Simulation summary

Compound, Symmetry, Functional, Result
monoclinic GaZn2Ni2, "C2/m, no. 12", r²SCAN, elastic stiffness C44 57.2 GPa; elastic stiffness C55 52.9 GPa; elastic stiffness C66 97.0 GPa; elastic stiffness C15 48.9 GPa; elastic stiffness C25 -38.6 GPa; elastic stiffness C35 -6.3 GPa
monoclinic C4H5LiO6 (lithium hydrogen tartrate), "P21, no. 4", r2SCAN+rVV10, elastic stiffness C46 -3.5 GPa